Simulation summary

- CaAgTe<sub>2</sub> (space group P2<sub>1</sub>, monoclinic): r2SCAN net moment 0.00 μB per atom
- CaNiScO<sub>4</sub> (space group P2<sub>1</sub>2<sub>1</sub>2<sub>1</sub>, orthorhombic): r²SCAN+U (remark: the magnetic order is undecided) net moment 0.00 μB per atom
- Y<sub>2</sub>Zn<sub>2</sub>TaN<sub>5</sub> (space group P2<sub>1</sub>/m, monoclinic): r2SCAN net moment 0.00 μB per atom
- monoclinic ZrGdO4 (space group P2_1/c): r2SCAN (remark: the magnetic order is undecided) net moment 0.00 μB per atom